Simulation summary

| crystal | system | theory | remark | result |
|---|---|---|---|---|
| bare Cu(111) slab | reaction [C4H3S]* + Ru(tmm)(CO)3 → [C4H3S]Ru(tmm)(CO)2* + CO (Ru(tmm)(CO)3 = tricarbonyl(trimethylenemethane)ruthenium) at a full inhibitor layer of thiophene (bound by thiophene → C4H3S* + ½ H2; 4.7 per nm²), less one molecule per cell,, 1.48 nm² surface unit cell | r²SCAN+rVV10 | not checked against measurements; an unconfirmed saddle | transition-state energy (relative to the separated reactants) 1.39 eV; activation barrier (from the adsorbed state) 1.94 eV |
| amorphous HfO2 with 6.7 OH per nm² | reaction O-[C3H9Si]* + LaCp3 → O-La(C5H5)2* + [C3H9Si]C5H5 (LaCp3 = tris(cyclopentadienyl)lanthanum) at a full inhibitor layer of (dimethylamino)trimethylsilane (bound by SiMe3(NMe2) + H* → SiC3H9* + C2H7N; 2.5 per nm²), 1.19 nm² cell | HSE06-D3(BJ)//r²SCAN+rVV10 | not checked against measurements; one patch of a glass that a learned potential made | transition-state energy (relative to the separated reactants) 2.09 eV; activation barrier (from the adsorbed state) 3.33 eV; reaction energy (from the separated reactants to the adsorbed products) 0.40 eV; reaction energy (from the separated reactants to the separated products) 0.36 eV |
| clean TiN(100) surface | reaction [C4H4N]* + Mo(CO)6 → [C4H4N]Mo(CO)5* + CO at a full inhibitor layer of pyrrole (bound by pyrrole → C4H4N* + ½ H2; 3.9 per nm²), 1.78 nm² surface unit cell | optB88-vdW//r²SCAN+rVV10 | not checked against measurements; other bonds change too | reaction energy (from the separated reactants to the adsorbed products) 0.14 eV; reaction energy (from the separated reactants to the separated products) 0.17 eV |
| bare W(110) slab | reaction C5H7N2* + H2O → IMe + OH* at a full inhibitor layer of 1,3-dimethylimidazol-2-ylidene (bound by IMe → C5H7N2* + ½ H2; 3.4 per nm²), 1.48 nm² surface unit cell | optB88-vdW//r²SCAN+rVV10 | r2SCAN+rVV10 missed its lab check on layers' densities and losses; other bonds change too | activation barrier (from the adsorbed state) 0.55 eV; transition-state energy (relative to the separated reactants) 0.17 eV; reaction energy (from the separated reactants to the adsorbed products) -0.69 eV; reaction energy (from the separated reactants to the separated products) 0.95 eV; desorption energy of the gaseous product 1.64 eV |
| bare Ru(0001) slab | reaction [C4H7O]* + HfCp2Me2 → Me* + [C4H7O]Hf(C5H5)2Me* (HfCp2Me2 = bis(cyclopentadienyl)dimethylhafnium) at a full inhibitor layer of butanal (bound by butanal → C4H7O* + ½ H2; 3.8 per nm²), surface cell area 1.57 nm², p = 10 Pa | transition-state theory on optB88-vdW//r²SCAN+rVV10 | not checked against measurements; the product can fall back, so it assumes a further step that takes 1 s; with estimated vibrations | log10 of the net rate per site in s⁻¹, ignoring competing reactions (150 °C) -2.5; log10 of the net rate per site in s⁻¹, ignoring competing reactions (250 °C) -4.3; log10 of the net rate per site in s⁻¹, ignoring competing reactions (350 °C) -5.9 |
| amorphous SiO$_2$ surface bearing 4.1 OH groups per nm² | reaction O-H* + MoO2Cl2 → O-MoO2Cl* + HCl at a full inhibitor layer of (dimethylamino)dimethyl(octyl)silane (bound by SiMe2(nOct)(NMe2) + H* → SiC10H23* + C2H7N; 2.8 per nm²), 1.45 nm² surface unit cell | rev-vdW-DF2//r²SCAN+rVV10 | not checked against measurements; an unconfirmed saddle; one patch of a glass that a learned potential made; the slab has a lower form | transition-state energy (relative to the separated reactants) 1.74 eV; activation barrier (from the adsorbed state) 2.32 eV |